Calculated properties

| Crystal | Space group | Case | Method | Remark | Result |
|---|---|---|---|---|---|
| YbCo2 | Fd-3m | Ti substituting for Yb, 25% Ti | DFT (PBEsol) | 4f moments left out | largest spin moment on one atom 0.703 μB |
| intermetallic ScPd7Ga2 | #139 | - | r²SCAN+SOC | - | calculated band gap 0.00 eV |